Nb4InC3 (P63/mmc), -0.8% uniaxial strain along [0001] by SevenNet-l3i5 (machine-learned potential) -> V/N 14 Å^3/atom
BeCdNBr (P3m1), at a pressure of 5 GPa by PBE -> V/N 18 Å^3/atom
SnZnO2 (Pm), at a pressure of 16 GPa by PBE+D3(BJ) -> V/N 12 Å^3/atom
WAsI (P-6m2), at a pressure of 4 GPa by PBE+D3(BJ) -> V/N 20 Å^3/atom
GaAl2BAs4 (Cm) by PET-MAD-S 1.6 (machine-learned potential) -> V/N 21 Å^3/atom
Ga6NAs5 (P3m1) by PBEsol -> V/N 21 Å^3/atom
ordered In0.75Al0.25As (P3m1) by RPBE -> V/N 29 Å^3/atom
GaBNP (P-6m2), uniaxial [11-20] strain of +1.6% by PBEsol+D3 -> V/N 15 Å^3/atom